Simulation summary

CsLaMoO₅ (P4/nmm, no. 129), P = 6 GPa by GGA-PBE -> mean electron effective mass 5.19 m_e
AlGaHfMoO₈ (Cm, no. 8), (010) in-plane biaxial strain of +2.4%, no out-of-plane cell relaxation by GLLB-SC (remark: doubtful) -> mean electron effective mass 2.33 m_e
GaAl2PAs2 (Cm), -2.25% biaxial strain in the (001) plane, other dimensions held by AM05 -> mean electron effective mass 0.32 m_e
lithium aluminum oxide (P4mm, no. 99) by rev-vdW-DF2 -> mean electron effective mass 0.41 m_e
Li₂TaNbO₆ (R3, no. 146), (0001) biaxial strain, ε = -1% by GGA-PBEsol (remark: doubtful) -> mean electron effective mass 1.23 m_e
W₃MoSe₆Te₂ (P3m1, no. 156), (0001) biaxial strain, ε = -1.5% by PBE+D3(BJ) -> mean electron effective mass 0.47 m_e
TaVO5 (P21/m), +2.4% shear strain between [100] and [010] by optB88-vdW (remark: doubtful: the cell may not be fully relaxed) -> mean electron effective mass 1.64 m_e
CoMg₃O₄ (Pm, no. 6) by LDA (remark: doubtful) -> mean electron effective mass 0.48 m_e